{"compound": "In5NaSe5S3", "space_group": "R3m", "method": "a learned potential, at 300 K with vibrations, on a structure that the potential relaxed and DFT didn't", "finite-temperature volume V at 300 K (MLIP, vibrations included) [Å^3/atom]": 25.28}
{"compound": "K2BaTe2", "space_group": "P-3m1", "method": "a learned potential, at 300 K with vibrations, on a structure that the potential relaxed and DFT didn't", "finite-temperature volume V at 300 K (MLIP, vibrations included) [Å^3/atom]": 42.92}
{"compound": "Sc2CF2", "space_group": "R-3m", "method": "a learned potential, at 300 K with vibrations, on a structure that the potential relaxed and DFT didn't", "finite-temperature volume V at 300 K (MLIP, vibrations included) [Å^3/atom]": 13.37}
{"compound": "CdMg2F6", "space_group": "P-31m", "method": "a learned potential, at 300 K with vibrations, on a structure that the potential relaxed and DFT didn't", "finite-temperature volume V at 300 K (MLIP, vibrations included) [Å^3/atom]": 12.13}
{"compound": "Cd3AsI3", "space_group": "Pmm2", "method": "a learned potential, at 300 K with vibrations, on a structure that the potential relaxed and DFT didn't", "finite-temperature volume V at 300 K (MLIP, vibrations included) [Å^3/atom]": 36.08}